Calculated properties

| crystal | space group | system | theory | calculated energy gap [eV] |
|---|---|---|---|---|
| tetragonal BaSrZr2O6 | P4/mmm, tetragonal | - | HSE06@PBE | 5.10 |
| tetragonal LaMnAu2 | P4/mmm, tetragonal | biaxially strained by +1% in the (001) plane | DFT (PBE) | 0.00 |